Calculated properties

| Formula | Symmetry | Case | Method | Remark | Result | lab value |
|---|---|---|---|---|---|---|
| LaIrNiAs2 | P4/nmm | (100) surface plane, 8.7 Å film | DFT-PBE | - | work function φ 4.01 eV | - |
| NaLiTaNbO6 | R3 | - | DFT-PBEsol | - | mh* (harmonic average over directions) 2.241 mₑ; E_mix (ref. Li2TaNbO6 and Na2TaNbO6, both R3) 17.62 meV/atom | - |
| fcc Cu | - | (001) surface plane, 14.3 Å film | revPBE | - | D(E) averaged from about 0.2 eV below to about 0.2 eV above EF 0.282 states/eV per atom | - |
| Sn2GeSe6 | C2/m | - | PBE+D3(BJ) | - | Voigt–Reuss–Hill shear modulus 17.70 GPa; Hill-averaged Young's modulus 45.18 GPa; polycrystalline Poisson's ratio ν (Hill average) 0.276 | - |
| PtNiSi2 | Pmn2_1 | (100) surface plane, 5.2 Å film | DFT-PBE | doubtful: it includes the strain energy of another functional's geometry | surface energy per unit area 1.68 J/m2 | - |
| t-Te | - | (10-11) surface plane, 8.5 Å film | revPBE | - | calculated band gap Eg 0.00 eV | bulk Te (hexagonal, P3121): band gap = 0.34 eV |
| SiSn | P63mc | - | MS2 | - | calculated smallest direct gap 0.641 eV | - |
| NaLiSb2Se4 | Cm | (010) surface plane, 11.5 Å film | SCAN | doubtful: it includes the strain energy of another functional's geometry | surface energy per unit area 0.18 J/m2 | - |
| ordered Si0.125Ge0.875 | Amm2 | substitutional Ga impurity at the Ge site (site 4 of 5), 1 in 28 | PET-OMat-S (machine-learned potential) | - | ΔE_sub 0.09 eV | - |
| Bi2O2Te | I4/mmm | - | SevenNet-l3i5 (machine-learned potential) | - | V/N 20.8 Å³ per atom | - |
| InAl2Sb3 | P3m1 | - | PW91 | - | calculated band gap Eg 1.05 eV | - |
| Li7VAs4 | C2/c | Te substituting for As (site 2 of 2), 1 in 8 | MS2 | - | cell spin magnetic moment 1 μB; highest spin moment of any atom 1.138 μB | - |
| Al4PN3 | - | nanosheet | DFT (LDA) | doubtful: it includes the strain energy of another functional's geometry | mixing energy relative to isostructural AlN and AlP sheets 174.9 meV/atom | - |
| KSbSe2 | P2/c | (001) surface plane, 6.3 Å film | rev-vdW-DF2 | - | EA 3.97 eV | - |
| Y4S3O3 | Pnc2 | - | MACE-MPA-0 (machine-learned potential) | - | maximum zone-centre phonon frequency ω_max of the modelled cell 513.3 cm⁻¹; E_mix (ref. Y2O3 and Y2S3, both Pbcn) 134.0 meV/atom | - |
| ScInO3 | R3c | - | DFT-PBEsol | - | Voigt–Reuss–Hill shear modulus 70.70 GPa; Hill-averaged Young's modulus 187.0 GPa; C11 294.9 GPa; C12 154.0 GPa; C13 118.7 GPa; C33 230.0 GPa | - |